CrPdAs (space group Pnma), (010) surface, 7.5 Å thin film by r2SCAN+rVV10 -> net magnetization 1.12 μB/atom
Zr₂Cu₂Ga₃ (space group P2₁/m), neutral Ga vacancy defect (3-fold site), 28-atom supercell by r2SCAN+D3(BJ)-ATM -> DOS within ~0.4 eV of EF 0.453 states/eV per atom
VSnPt₂Se₈ (space group P2/m), substitutional Pb on the Sn site, 1 of 4 replaced by PBEsol+DMFT (remark: doubtful: the cells may differ in a second way, such as a distortion that only some of them made, so their differences needn't come from the stated change) -> largest lasting magnetic moment of any d shell in the paramagnetic regime 1.139 μB, instantaneous d-shell moment (maximum over sites) 2.083 μB
Cs₂LiAgCl₄ (space group P4mm) by rVV10 -> ΔEf -1.77 eV atom⁻¹
La₃Sn₄Bi (space group I4/mcm), neutral Bi vacancy defect, 32-atom supercell by HSE03 -> DOS within ~0.4 eV of EF 0.506 states/eV per atom
Ta₅Rh₄Pt (space group P4/mmm), (101) surface, 5.6 Å thin film by DFT-r2SCAN -> avg. NN distance rNN 2.652 Å, film thickness measured between the outermost atomic centers 5.204 Å, separation of the closest pair of atoms 2.605 Å
gamma-copper(II) molybdate (space group P-1), substitutional Li on the Cu site (site 1 of 3), 1 of 6 replaced by PBEsol+DMFT -> largest lasting magnetic moment of any d shell in the paramagnetic regime 0.946 μB, instantaneous d-shell moment (maximum over sites) 1.008 μB
MgPbBr₄ (space group P2/m) by DD-r2SCANH -> theoretical largest spacing between adjacent energy levels near the Fermi level 4.723 eV, theoretical ε(lowest unoccupied) − ε(highest occupied) 4.723 eV
AlB2-type yttrium diboride by HSEsol -> DOS within ~0.4 eV of EF 0.248 states/eV per atom
V₃Mo₄ (space group R-3), substitutional Re on the Mo site (next to 2 Mo and 6 V), 1 of 16 replaced by DFT (LDA) (remark: doubtful: it includes the strain energy of another functional's geometry) -> substitution energy E_sub -0.49 eV
Ge₄C (space group R-3m), (11-20) surface, 3.7 Å thin film by vdW-DF2 -> theoretical Eg 0.00 eV
RhPt₃Sb₈ (space group R-3), neutral Pt vacancy defect, 24-atom supercell by r2SCAN+rVV10 -> DOS within ~0.4 eV of EF 0.388 states/eV per atom